compound  symmetry  theory  lowest q = 0 optical phonon frequency ν_opt (minus sign if imaginary) [cm-1]
In3AlN3P  Cm  r²SCAN  104.1